Computed values

* AsGa, Si_Ga center: HSE06 (remark: shallow levels aren't counted) charge state stable across the entire band gap 1 e
* CdTe, I_Te center: HSE06 (remark: shallow levels aren't counted) charge state stable across the entire band gap 1 e
* InGaZnO4 in P2/m, Al on Zn's site next to Si on Ga's site, an ordered alloy: HSE06 (remark: shallow levels aren't counted) charge state stable across the entire band gap 2 e
* Si, In_Si–P_Si: HSE06 (remark: shallow levels aren't counted) charge state stable across the entire band gap 0 e